r²SCAN+rVV10//rev-vdW-DF2 run on MoO₂Cl₂* → MoOCl₂* + O* on I-precovered, Si-terminated tetragonal MoSi₂(112) (5.6 I/nm²), 1.24 nm² cell (remark: the same calculation in rev-vdW-DF2 missed its lab check on clean surfaces' barriers; the surface itself rearranges; the layer rearranges into a higher form than its reference, and a lower one may exist; the search may have missed a lower arrangement of the layer) finished: energy barrier for the surface reaction from the adsorbed initial state = 0.50 eV, ETS − E(gas-phase reactant) = -1.64 eV, transition-state destabilization relative to the clean surface, both energies referenced to the gas (positive = less stable) = 1.43 eV